First-principles data

an O vacancy near the interface of amorphous Al2O3 on amorphous InGa3Zn2O8, 4.0 Å into the amorphous Al2O3 from interface 2, at a site bonded to 3 Al / TASK (remark: one site in one model; shallow levels aren't counted; the defect moves or rebonds away from this site; a lower structure may be missing) / stable defect charge from VBM to CBM of amorphous InGa3Zn2O8: 2 e
W_Ga-H complex near the a-HfO2/a-InGa3Zn2O8 interface, 1.5 Å into the amorphous InGa3Zn2O8 from interface 1 / r2SCAN (remark: one site in one model; shallow levels aren't counted; includes a wider rearrangement of the stack) / stable defect charge from VBM to CBM of amorphous InGa3Zn2O8: 4 e